Calculated properties

When Cu<sub>2</sub>BeSiTeSe<sub>3</sub> (#1) (ordered P1 structure with 50% unlike-atom pairs) is calculated with DFT (PBEsol), the E<sub>f</sub> is -0.23 eV per atom.

When Ti2Pt2Se5Te3 (P3m1) is calculated with OFR2 (remark: doubtful: it includes the strain energy of another functional's geometry), the E<sub>f</sub> is -0.73 eV per atom.

When Sn<sub>4</sub>AuCo<sub>2</sub> (#166) is calculated with DFT (LDA) (remark: doubtful: it includes the strain energy of another functional's geometry), the E<sub>f</sub> is -0.08 eV per atom.

We ran SevenNet-l3i5 (machine-learned potential) on Nb<sub>2</sub>HfSi<sub>3</sub>Ge<sub>3</sub> (#5) and found that its E<sub>f</sub> is -0.45 eV per atom.

When In4Al3P6As (R3m) is calculated with DFT (PBEsol), the E<sub>f</sub> is -0.33 eV per atom.

We ran hybrid DFT (HSE06) on GaIn3AlN5 (Imm2) and found that its E<sub>f</sub> is -0.30 eV per atom.

We ran MS2 on Ga5Al3Te3Se5 (P3m1) (remark: doubtful: it includes the strain energy of another functional's geometry) and found that its E<sub>f</sub> is -0.54 eV per atom.

We ran DFT (r2SCAN) on Fe<sub>2</sub>La<sub>2</sub>CSi<sub>2</sub> (#12) and found that its E<sub>f</sub> is -0.52 eV per atom.